[GGA-PBEsol] GaAlP2 (P21/m), neutral P vacancy (next to 1 Al, 2 Ga and 1 P), 32-atom cell, from the pure elements: formation energy E_f = 2.43 eV
[DFT-LDA] Pd3Ag2Sn (C2/m), Pt substituting for Pd (next to 6 Ag, 4 Pd and 2 Sn), 1 in 18: electronic density of states near the Fermi level (within about 0.4 eV) = 0.301 states/eV per atom
[optB88-vdW] BaMg₂Ag₄Zn (R3̄m, rhombohedral), (112̄0) surface, film 11.5 angstroms in thickness: workfunction = 3.03 eV
[GGA-PBEsol] Hf₂Ti₃VN₆ (Pm, monoclinic) (remark: doubtful: it relaxed to a cell whose proportions differ from the given one's by over 8%): electronic density of states near the Fermi level (within about 0.4 eV) = 0.476 states/eV per atom, electron spin polarization in an energy window around EF = 12.98 %, maximum local spin moment = 0.745 μB